Simulation summary

Q: What does PBEsol give for the neutral selenium vacancy (V_Se) (next to 4 Mn and 1 Rh) in Mn₂RhSe₄ (P1) (35-site supercell)?
A: The mean density of states in a window of roughly ±0.4 eV centred on E_F is 0.603 states/eV per atom and the maximum site-projected spin moment is 3.318 μB.

Task: estimate the TM result for WFePd₆ (P4/mmm).
Answer: mean density of states in a window of roughly ±0.4 eV centred on E_F 0.805 states/eV per atom, electron spin polarization in an energy window around E_F -41.15 % and maximum site-projected spin moment 3.297 μB

Q: What does PBEsol give for the neutral tellurium vacancy (V_Te) in Sn₂S₃Te (P3m1) (24-site supercell)?
A: The mean density of states in a window of roughly ±0.4 eV centred on E_F is 0.302 states/eV per atom.

Task: estimate the LDA result for NpIrSn (P-62m).
Answer: mean density of states in a window of roughly ±0.4 eV centred on E_F 2.225 states/eV per atom, electron spin polarization in an energy window around E_F 83.12 % and maximum site-projected spin moment 3.216 μB

Task: estimate the r2SCAN result for PuTe (Fm-3m).
Answer: mean density of states in a window of roughly ±0.4 eV centred on E_F 1.294 states/eV per atom, electron spin polarization in an energy window around E_F 84.93 % and maximum site-projected spin moment 5.409 μB

Q: What does SOGGA give for the neutral cobalt vacancy (V_Co) in CoPt₂Ni₂ (R3m) (35-site supercell)?
A: The mean density of states in a window of roughly ±0.4 eV centred on E_F is 1.371 states/eV per atom, the electron spin polarization in an energy window around E_F is -55.39 %, the total magnetization of the cell is 24.13 μB and the maximum site-projected spin moment is 1.924 μB.

Task: estimate the HSE06 result for boron at the nitrogen position (B_N) (site 3 of 3) in Ti₆CN₅ (P3̄m1) (1/20 substitution).
Answer: mean density of states in a window of roughly ±0.4 eV centred on E_F 0.299 states/eV per atom

Q: What does r²SCAN-L give for WTiMo₂S₈ (P3m1)?
A: The mean density of states in a window of roughly ±0.4 eV centred on E_F is 0.152 states/eV per atom.

Task: estimate the HSE06+D3(BJ) result for P substituting for S (site 3 of 5) in Sn4S5SeTe2 (Pm) (1 in 10).
Answer: mean density of states in a window of roughly ±0.4 eV centred on E_F 0.130 states/eV per atom

Task: estimate the WC+SOC result for lutetium at the titanium position (Lu_Ti) (11-fold site) in Ti₂Sn (P6₃/mmc) (x_Lu = 25%).
Answer: mean density of states in a window of roughly ±0.4 eV centred on E_F 1.034 states/eV per atom

Task: estimate the r2SCAN result for hafnium at the scandium position (Hf_Sc) (site 2 of 4) in Sc₉ZrIn₂ (P4/mmm) (x_Hf = 11.1%).
Answer: mean density of states in a window of roughly ±0.4 eV centred on E_F 1.218 states/eV per atom

Q: What does LDA give for Cd substituting for Au in BaAuSn3 (I4mm) (1 in 5)?
A: The mean density of states in a window of roughly ±0.4 eV centred on E_F is 0.345 states/eV per atom.

Q: What does rev-vdW-DF2 give for Sb substituting for Sn in SnPtSe4 (P-3m1) (1 in 4)?
A: The mean density of states in a window of roughly ±0.4 eV centred on E_F is 0.271 states/eV per atom.

Task: estimate the rev-vdW-DF2 result for Ti₂Nb₃CN₄ (P6̄m2).
Answer: mean density of states in a window of roughly ±0.4 eV centred on E_F 0.474 states/eV per atom

Q: What does PBEsol give for neutral antisite palladium on the tin sublattice (Pd_Sn) (site 2 of 2) in TiPd₁₂Sn₃ (P4/mmm) (32-site supercell)?
A: The mean density of states in a window of roughly ±0.4 eV centred on E_F is 0.590 states/eV per atom.

Task: estimate the HISS result for Pd₆Se₇Cl (P2₁/m) (middle dopant–dopant configuration).
Answer: mean density of states in a window of roughly ±0.4 eV centred on E_F 0.290 states/eV per atom